Crystal; System; Theory; Distance between the central Ga and the leaving N [Å]; Imaginary frequency magnitude [1/cm]; Ga-F distance (forming bond) [Å]; ∠(forming bond, bond to LG) [degrees]
the first transition state in the aqueous cleavage of the Ga-N bond of Ga(NH2)2(NH3)-NHGa(NH2)2(NH3) (a cluster model of GaN) by F⁻; "3 further explicit waters, etchant at 1 mol/L, a path on which the metal first binds the new group; at this point: Ga-F forms"; B3LYP-D4/C-PCM; 2.035; 104; 2.464; 77